DFT results

We ran MS-PBEl on tetragonal zirconium tin oxide (ZrSn₃O₈) [I-42m] (remark: doubtful: the cell and its end members may not have kept one structure) and found that its ZrO₂–SnO₂ mixing energy (P42/nmc endmembers as reference) is -5.321 meV/atom.

When tetragonal zirconium tin oxide (Zr₃SnO₈) [I-42m] is calculated with MS-PBEl (remark: doubtful: the cell and its end members may not have kept one structure), the ZrO₂–SnO₂ mixing energy (P42/nmc endmembers as reference) is -7.304 meV/atom.